Calculated properties

Crystal & Case & Theory & Remark & Vibrational frequency in the harmonic approximation [cm-1] \\
\hline
otherwise H-covered Si(110) & loss peak (mostly the symmetric Ge-H stretch of GeH3 bonded to Ge) in the infrared difference spectrum (after less before, reacting groups only, field normal to the surface, 20 cm-1 line width) of the step GeH3* → GeH* + H2(g) (at two bonded surface atoms (Ge-GeH3 and Ge-H)), 1.3 nm² cell & r²SCAN+rVV10 & the product may have lower forms & 2114 \\
α-cristobalite SiO$_2$(101) slab bearing 4.9 single silanols (≡Si-OH) per square nanometer of surface & gain peak (mostly the O-H stretch of OH bonded to Hf; the lower in wavenumber of 2 such) in the infrared difference spectrum (after less before, reacting groups only, field normal to the surface, 20 cm-1 line width) of the step Hf-O-H* + SiCl4 → Hf-O-SiCl3* + HCl (earlier: HfCl4 binds at O-H and loses Cl as HCl, then H2O replaces the grafted group's Cl with OH, releasing HCl (three times)), 1.6 nm² cell & r²SCAN+rVV10 & such values missed their lab check in r2SCAN+rVV10; the product may have lower forms & 3819 \\